First-principles data

With RPBE//rev-vdW-DF2, we obtain for the reaction Al(dmap)Cl2* → Al(dmap)Cl* + Cl* on Al/Ni-terminated NiAl(110) (dmap: 1-dimethylamino-2-propoxide) (remark: the saddle has no imaginary mode on a rigid slab; the top lies below the separated reactants or products) a TS energy vs. gas-phase reactant of -0.13 eV.
With r2SCAN+rVV10//rev-vdW-DF2, we obtain for the splitting of surface-bound N₂H₄ into 2 surface-bound NH₂ fragments on the (110) face of molybdenum already carrying 2.7 CH₂CHCH₂ per square nanometer (cell cross-section 1.12 nm^2) (remark: the same calculation in rev-vdW-DF2 missed its lab check on clean surfaces' barriers; any barrier to entering the layer is left out) a TS energy vs. gas-phase reactant of -0.96 eV.
With RPBE//rev-vdW-DF2, we obtain for the reaction SiCl3N(C(CH3)(NCH3))(CH3)* → Me-amd* + SiCl3* on Ni/Si-terminated NiSi(111) (Me-amd: N,N'-dimethylacetamidinate) (remark: only an estimate, as no saddle converged) a TS energy vs. gas-phase reactant of 1.48 eV.
With r2SCAN+rVV10//rev-vdW-DF2, we obtain for the reaction AlH2Cl* → AlH2* + Cl* on Ir(111) (remark: the same calculation in rev-vdW-DF2 missed its lab check; the barrier may be far too high, as the path may not begin at the reactant's lowest pose) a TS energy vs. gas-phase reactant of -3.29 eV.
With RPBE//rev-vdW-DF2, we obtain for the reaction Rh(cod)(Cp)* → Rh(cyclo[CH2CH2CHCHCH2CHCHCH])(Cp)* + H* on Rh(111) precovered with 3.8 NH per nm² (1.57 nm² cell, cod: 1,5-cyclooctadiene) (remark: any barrier to entering the layer is left out) a TS energy vs. gas-phase reactant of 1.42 eV.
With rev-vdW-DF2, we obtain for the reaction Al(acac)I2* → Al(acac)I* + I* on Al-terminated θ-CuAl2(001) (acac: acetylacetonate) (remark: this method missed its lab check) a TS energy vs. gas-phase reactant of -2.20 eV.
With RPBE//rev-vdW-DF2, we obtain for the reaction SiH(CH3)3* → Si(CH3)3* + H* on Ru(0001) (remark: it probably has a faster way to split; the saddle is mainly another motion than the bond's breaking) a TS energy vs. gas-phase reactant of 0.35 eV.
With RPBE//rev-vdW-DF2, we obtain for the reaction SiH3Cl* → SiH2Cl* + H* on Si-terminated tetragonal MoSi2(112) precovered with 12.1 O per nm² (1.24 nm² cell) (remark: the layer has a lower arrangement that the search missed; the surface itself rearranges; may include a further rebuilding of the surface) a TS energy vs. gas-phase reactant of 1.51 eV.
With RPBE//rev-vdW-DF2, we obtain for the reaction SiI3N(C(CH3)(NCH3))(CH3)* → SiI2N(C(CH3)(NCH3))(CH3)* + I* on Ru/Si-terminated CsCl-type RuSi(110) a TS energy vs. gas-phase reactant of 1.18 eV.
With optB88-vdW//rev-vdW-DF2, we obtain for the reaction HCl* → Cl* + H* on Si-terminated C54-TiSi2(111) precovered with 7.3 Cl per nm² (cell cross-section 1.36 nm^2) (remark: the same calculation in rev-vdW-DF2 missed its lab check on clean surfaces' barriers; the layer has a lower arrangement that the search missed; the surface itself rearranges; counts from the reactant's rearranged layer; the top may be too high, as its layer is in a higher form than the reactant's; may include a further rebuilding of the surface) a TS energy vs. gas-phase reactant of 0.01 eV and a transition-state destabilisation relative to the clean surface, both energies referenced to the gas (positive = less stable) of 0.16 eV.
Calculations on loss of one I atom from adsorbed SiBr₃I to the surface, forming SiBr₃* and I*, on Si-terminated WSi₂(112) in the tetragonal phase with rev-vdW-DF2 (remark: this method missed its lab check) yield a TS energy vs. gas-phase reactant of -0.77 eV.
With RPBE//rev-vdW-DF2, we obtain for the reaction Co(iPr-dad)2* → Co(CH3CH(CH3)NCHCHNC(CH3)CH3)(iPr-dad)* + H* on Al/Co-terminated CoAl(110) (iPr-dad: 1,4-diisopropyl-1,4-diazabutadiene) (remark: the program warned about an electronic state) a TS energy vs. gas-phase reactant of 1.64 eV.
Calculations on the elementary step CH₄* → CH₃* + H* on the Si-terminated (210) surface of TiSi (cell with b < c < a) with RPBE//rev-vdW-DF2 yield a TS energy vs. gas-phase reactant of 1.42 eV.
Calculations on SiCl₃CH₃* → SiCl₂CH₃* + Cl* on the Si-terminated NiSi₂(111) surface with RPBE//rev-vdW-DF2 yield a TS energy vs. gas-phase reactant of 1.33 eV.